Computed values

When monoclinic CdBe3S2Te2 (Pm, no. 6) is calculated with PBEsol, the calculated band gap is 1.37 eV.
When Cu3Au-type MnNi3 (-1% uniaxial strain along [001]) is calculated with r2SCAN+rVV10, the calculated band gap is 0.00 eV. As measured, unstrained MnNi3 (ordered fcc, Pm-3m) has a band gap of 0 eV (metallic, no gap).
When K2CdSnS4 (C2) (+1.6% uniaxial strain along [010], other dimensions held) is calculated with HSE06, the calculated band gap is 2.96 eV. Measurements on unstrained K2CdSnS4 (monoclinic) find a band gap of 2.2 eV.
When monoclinic Rb2CaSnO4 (P2/m, no. 10) is calculated with HSE06, the calculated band gap is 3.57 eV.
We ran HSE06 on monoclinic Zr2InC (Cm, no. 8) and found that its calculated band gap is 0.00 eV.
When cubic SrMg4Sc (F-43m, no. 216) (+1.6% uniaxial strain along [110]) is calculated with HSE06, the calculated band gap is 0.00 eV.
We ran evGW0@r2SCAN on CsAgSnCl6 (P312) (+6.75% shear strain between [11-20] and [1-100]) and found that its calculated band gap is 4.96 eV.
When orthorhombic ScInN2 (Cmmm, no. 65) is calculated with LDA, the calculated band gap is 1.31 eV.
When tetragonal ZrO2 (+1.5% shear strain between [100] and [001]) is calculated with r2SCAN, the calculated band gap is 4.60 eV. When unstrained ZrO2 (tetragonal, P42/nmc) is measured, the band gap is 5.8 eV.
We ran evGW0@r2SCAN on monoclinic C2Br4S2 (P2_1/c, no. 14) (on the lattice of C2Cl4S2) and found that its calculated band gap is 4.30 eV.
We ran HSE06 on triclinic V2Au (P-1, no. 2) and found that its calculated band gap is 0.00 eV.
When YZrCu2Ge2 (P-6m2) is calculated with HSE06, the calculated band gap is 0.00 eV.
We ran PBEsol+SOC on BeMg3SeTeS2 (Cm) and found that its calculated band gap is 2.27 eV.
We ran PBEsol on orthorhombic La2In3Ge (Pmm2, no. 25) and found that its calculated band gap is 0.00 eV.
When rock-salt InP (-2.25% uniaxial strain along [111], other dimensions held) is calculated with M06-SX, the calculated band gap is 0.00 eV. In the lab, unstrained InP (zincblende, F-43m) shows a band gap of 1.42 eV (0 K).
We ran evGW0@PBEsol on BaS (R3m) (on the lattice of SrS) and found that its calculated band gap is 3.15 eV. In the lab, unstrained BaS (rock salt, Fm-3m) shows a band gap of 3.8 eV (indirect).
When ZrZnCu4 (F-43m) is calculated with HSE06, the calculated band gap is 0.00 eV.
When AgGeP (R3m) (on the lattice of NaGeP) is calculated with TASK, the calculated band gap is 0.00 eV.
We ran evGW@r2SCAN on cubic TiIrZnAl (F-43m, no. 216) and found that its calculated band gap is 0.67 eV.
When monoclinic Ca2ZrSnN4 (P2/m, no. 10) (at 4 GPa) is calculated with rSCAN, the calculated band gap is 1.52 eV.
When monoclinic SiO2 (P2_1, no. 4) is calculated with N12-SX, the calculated band gap is 7.67 eV. When SiO2 (phase not stated) is measured, the band gap is 9.0 eV (indirect).
When VNi2Al (Fm-3m) is calculated with AM05, the calculated band gap is 0.00 eV. In experiments on VNi2Al (Fm-3m), the band gap is 0 eV (Heusler, a metal, no gap).
We ran HSE06 on Ga2AlBSb4 (P3m1) (+2% biaxial strain in the (0001) plane) and found that its calculated band gap is 0.00 eV.
When tetragonal YNi2Si2 (I4/mmm, no. 139) is calculated with HSE06, the calculated band gap is 0.00 eV.
We ran PBEsol on tetragonal NbAg5 (P4/mmm, no. 123) and found that its calculated band gap is 0.00 eV.
We ran DD-RSH-CAM on orthorhombic Sc3VO4Br4 (Fmm2, no. 42) (at 3 GPa) and found that its calculated band gap is 4.82 eV.
When L21 Fe2GaV (-2.25% biaxial strain in the (001) plane) is calculated with r2SCAN (remark: doubtful: the gap is so narrow that the bands may be crossed or inverted), the calculated band gap is 0.02 eV.
We ran HSE06 on tetragonal AgGa5Te8 (P-42m, no. 111) and found that its calculated band gap is 0.99 eV.
We ran PBEsol on hexagonal BaAuSn (P6_3/mmc, no. 194) (+1.5% biaxial strain in the (11-20) plane) and found that its calculated band gap is 0.00 eV.
When tetragonal ZrHf2W (P4/mmm, no. 123) (on the lattice of ZrTi2W) is calculated with HISS, the calculated band gap is 0.00 eV.
We ran HSE06 on monoclinic CoAgInSe3 (Cm, no. 8) (remark: not the ground state) and found that its calculated band gap is 1.04 eV.
We ran HSE06 on NaSnCl3 (Cmc21) and found that its calculated band gap is 3.42 eV.